First-principles data

| Formula | Space group | System | Functional | Remark | Result |
|---|---|---|---|---|---|
| TiMoCN | I-4m2 | with the lattice vectors of TiNbCN | GGA-PBEsol | - | computed bandgap 0.0 eV |
| Al₆SbAs₅ | Cm | - | BEEF-vdW | - | formation energy per atom -0.2 eV atom⁻¹ |
| CaCdAgIn | F-43m | - | GGA-PBEsol | - | formation energy per atom -0.3 eV atom⁻¹ |
| Y₃Sc₂Al₂N₇ | R-3m | - | r2SCAN+D3(BJ)-ATM | - | electron band mass 0.30 m_0 |
| Cs₄AuCuAs₂ | C2/m | +1.5% uniaxial deformation along [100], cell otherwise fixed | r²SCAN | without LO-TO splitting | highest phonon wavenumber at q = 0 (without LO–TO splitting) 260 cm-1 |
| InGaS₃ | Cmc2₁ | - | DFT-LDA | - | lowest optical-branch frequency at the BZ center (negative for an imaginary mode) 42.71 cm-1 |
| Nb2W2C3 | Imm2 | - | PET-OMat-S (machine-learned potential) | - | compression modulus 282 GPa |
| MgCd₃B₈ | P6/mmm | - | BEEF-vdW | - | formation energy per atom 0.4 eV atom⁻¹ |
| TiHg | P4/nmm | - | r²SCAN | doubtful | DOS within ~0.2 eV of EF 0.769 states/eV per atom; mean carrier speed at the Fermi energy 3.608 10⁵ m/s |
| WSiO₄ | I4₁md | with the lattice vectors of RuWO₄ | MACE-MPA-0 (machine-learned potential) | - | lowest optical-branch frequency at the BZ center (negative for an imaginary mode) -322.8 cm-1 |
| Pb₄SSe₂Te | P2/m | - | DFT-LDA | doubtful: the gap is so narrow that the bands may be crossed or inverted | computed bandgap 0.1 eV |
| Zr4PtZn | Cmmm | - | r2SCAN+SOC | - | formation energy per atom -0.5 eV atom⁻¹ |